Formula, Case, Theory, Remark, Average length of the stretching bonds [Å]
low-cristobalite SiO2(101) (single-silanol coverage: 4.9 nm⁻²), "band of the Hf-Cl stretch of Cl bonded to Hf (mixed with the motion of the slab's own bonds; 3 modes per cell) at the reacting site after the step Al-O-H* + HfCl4 → Al-O-HfCl3* + HCl (earlier: AlMe3 monomer binds at O-H and loses Me as CH4, then H2O replaces the grafted group's Me with OH, releasing CH4 (twice)), cell covering 1.6 square nanometres", rev-vdW-DF2, the product may have lower forms, 2.350